{"formula": "zinc-blende GeSi", "sg": "#216", "case": "superlattice with 1/1 periodicity", "xc": "LDA+SOC", "calculated band gap [eV]": 0.41, "experiment": "Si0.5Ge0.5 (alloy, amorphous): optical gap 1.43 eV (film, hydrogenated a-Si,Ge:H, about 50 at.% Ge, magnetron sputtered, Tauc plot)"}
{"formula": "GeScSiV", "sg": "#6", "case": "superlattice with 1/1 periodicity", "xc": "LDA", "calculated band gap [eV]": 0.00}